{"formula": "hydroxylated (101) face of α-cristobalite SiO2 with 4.9 OH nm⁻² present as single silanols", "case": "band of the antisymmetric Mo-Cl stretch of Cl bonded to Mo (one mode per cell) at the reacting site after the step O-MoCl4* + H2O + H2O → O-MoCl3(OH)* + HCl + H2O (earlier: MoCl5 binds at O-H and loses Cl as HCl), 1.6 nm² surface cell", "xc": "rev-vdW-DF2", "remark": "such values missed their lab check in r2SCAN+rVV10; the product may have lower forms; less sure, as it couples to atoms that were held", "harmonic normal-mode frequency [1/cm]": 363}
{"formula": "CH4(ads) on C-precovered Mo(321) with an C areal density of 5.4 × 10^14 cm⁻²", "case": "supercell area of 1.11 nm²", "xc": "rev-vdW-DF2", "remark": "the surface itself rearranges; the layer rearranges into a lower form than its reference; the layer has a lower arrangement that the search missed", "net Bader charge of the adsorbate [e]": -0.03, "adsorbate-induced work function change [eV]": -0.44, "highest harmonic vibrational frequency of the adsorbate [1/cm]": 3076}